Simulation summary

According to DFT (r2SCAN), Ru segregated at the Σ3 (112)[1-10] symmetric tilt grain boundary in fcc Cu (one solute atom per 0.63 nm²) (remark: not checked against measurements) has a solute energy at the most stable free-surface site on either side of the fracture, relative to substitutional solution in bulk Cu (negative = segregates) of 0.02 eV.